Calculated properties

* 4H-carborundum, In_C defect, hexagonal C position in the 4H lattice, charge q = +1, 2 unpaired e⁻, free-carrier scattering omitted, defects at 1E20/cm3: PBEsol (partly with r²SCAN force constants) + T-matrix and Boltzmann transport (remark: the same calculation in r2SCAN missed its lab check on dopants that give free carriers; the defect's scattering is probably a little low; leaves out scattering by the defect's spin or reorientation; from a small supercell, whose images affect the defect strongly; sensitive to a small gap between the defect's levels) mean phonon-defect scattering rate from the force-constant change alone (2 THz) 0.82 ns⁻¹, mean phonon-defect scattering rate from the force-constant change alone (3 THz) 4.8 ns⁻¹, mean phonon-defect scattering rate from the force-constant change alone (4 THz) 22 ns⁻¹, mean phonon-defect scattering rate from the force-constant change alone (6 THz) 290 ns⁻¹, mean phonon-defect scattering rate from the force-constant change alone (8 THz) 190 ns⁻¹, mean phonon-defect scattering rate from the force-constant change alone (12 THz) 140 ns⁻¹